DFT results

PBEsol on HSE06 geometries predicts that a B_Si-N_O pair in α-quartz silicon dioxide (charge +1, spin 1/2, about C1 symmetry, nucleus: O with 2 Si at 1.60 to 1.64 Å, 2.88 Å from the atom with the most spin) has a ¹⁷O isotropic hyperfine coupling constant of -2.96 MHz, a ¹⁷O anisotropic hfi parameter (A∥ − a)/2 of -1.74 MHz, an electric quadrupole interaction constant eQV_zz/h of O-17 of -5.62 MHz and an atomic spin population (Voronoi partitioning) of 0.010 electrons.